crystal; case; method; remark; final-state energy minus the summed energies of the separate neutral passivated site and gas-phase H2O molecule [eV]
a Ga dangling bond (backed by two As and one O) near the interface of Al2O3 on cation-terminated In0.5Ga0.5As(001); 0.5 Å into the In0.5Ga0.5As from interface 2, the lower cation-terminated (001) face of In0.5Ga0.5As against Al2O3, total charge 0, reaction: Ga-F + H2O → Ga-OH + HF; RPBE; "one path at one site in one model; an end point may not be fully relaxed; the path dips below its end; not checked against measurements"; 0.73
Si(001)/SiO2 interface; Si dangling bond (backed by three Si, a centre of the Pb family) near the interface, 0.9 Å into the Si from interface 1, total charge 0, reaction: Si-F + H2O → Si-OH + HF; r2SCAN+rVV10; "one path at one site in one model; the products have a lower arrangement; not checked against measurements"; 0.05